Computed values

Task: estimate the PBEsol result for the (1 2 0) facet of HfZr2Ge [No. 86].
Answer: surface energy 1.9 J/m²

Task: estimate the r2SCAN result for high-temperature Ru2Ge3.
Answer: energy of formation -0.3 eV per atom

Q: What does r2SCAN give for the (102) surface of La3Al2O7 [I4/mmm]?
A: The surface energy is 1.3 J/m².

Q: What does r2SCAN give for Ti2CO [P4/mmm] (face: (0 0 1))?
A: The surface energy of the lowest termination of (001) is 1.08 J/m² and the work function of the lowest termination of (001) is 1.91 eV.

Q: What does r2SCAN give for Ta4MnSi2P [No. 140]?
A: The net moment is 0.0 μB per atom.

Q: What does r2SCAN give for interstitial H in Co12Zn3GaN3 [R-3m]?
A: The binding energy of one added H atom is 0.40 eV, the volume that one added H atom takes up is 0.8 Å³, the change of the cell's net moment with one H atom added is -3.14 μB and the net moment lost on adding one H atom is 3.14 μB.

Q: What does r2SCAN+rVV10 give for Zn4GaSbSe8 [P-4]?
A: The energy of formation is -0.6 eV per atom.

Q: What does r2SCAN+U give for Bi2CoO6 [No. 136]?
A: The density is 8.30 g/cm³ and the states at Fermi level is 0.136 per eV per atom.

Task: estimate the r2SCAN result for La3GaO [Pm-3m].
Answer: net moment 0.0 μB per atom

Q: What does the study of a defect (r2SCAN, against HSE06's band edges) give for the hydrogen interstitial in wurtzite aluminium arsenide [No. 186]?
A: The defect's formation energy in mid-gap, under the growth that favours it is 1.91 eV.

Q: What does HSE06 give for La3ScO6 [No. 148]?
A: The net moment is 0.0 μB per atom.

Task: estimate the RPBE result for the (0001) facet of Au2TlAl3 [No. 166] (slab: large).
Answer: adsorption energy of O by RPBE 0.63 eV

Task: estimate the r2SCAN result for MoSb2O8 [No. 2].
Answer: energy of formation -1.6 eV per atom

Task: estimate the r2SCAN+rVV10 result for Rb2NaLiCa4I12 [No. 12].
Answer: net moment 0.0 μB per atom

Task: estimate the r2SCAN result for Cs2SmYS4 [No. 51].
Answer: volume 30 Å³ per atom

Q: What does HSE06 give for Ba2HfGeO6 [No. 225]?
A: The energy of formation is -2.8 eV per atom.

Task: estimate the r2SCAN result for Zn3BeO4 [No. 31].
Answer: bulk modulus 166 GPa

Q: What does HSE06 give for SrPtO3 [No. 148]?
A: The calculated band gap is 3.1 eV.

Q: What does r2SCAN give for Ni2GaSi3 [C2221]?
A: The density is 5.79 g/cm³, the energy above competing phases is 65 meV/atom, the cohesive energy is 4.67 eV/atom and the states at Fermi level is 0.15 per eV per atom.

In the lab, B2O3 (amorphous) shows a bulk modulus of 13 GPa (adiabatic).
Task: estimate the r2SCAN result for α-diboron trioxide [No. 152].
Answer: bulk modulus 51 GPa

Task: estimate the r2SCAN result for CoPtN [No. 123].
Answer: calculated band gap 0.0 eV

Q: What does the study of adsorption in HSE06 (starting from r2SCAN+rVV10's structures) give for the (0001) facet of Li2PaBr6 [No. 162] (slab: large)?
A: The adsorption energy of CO by HSE06 is -0.04 eV.

Task: estimate the r2SCAN result for Ag2Ru2O7 [No. 227].
Answer: largest atomic moment 1.16 μB, magnetisation 0.15 T, size of the spin polarisation at Fermi level 13 % and lead of parallel spins over the best other order -24 meV per magnetic atom

Task: estimate the r2SCAN result for Ti9O2N8 [No. 2].
Answer: calculated band gap 0.0 eV